First-principles data

Compound; Space group; Method; Density of states N(E) averaged over approximately E_F ± 0.4 eV [states/eV per atom]; DOS spin polarization near E_F [%]; Frequency of the highest optical mode at Γ in the computed cell [cm-1]; Maximum atom-resolved spin moment [μ_B]
cubic Co3Si; Pm-3m, No. 221; DFT-PBEsol; 1.461; -25.78; 368.4; 0.377